Simulation summary

Task: estimate the rev-vdW-DF2 result for an ordered monolayer of the alkyne C14H26 (R-C≡CH → RCC* + ½ H2, R = dodecyl) on bare Ni(111) (3.85 molecules per nm², 1 per cell) (remark: not checked against measurements; uncertain by about 0.2 μB).
Answer: coating-induced spin moment change of the ferromagnetic slab -1.3 μB per molecule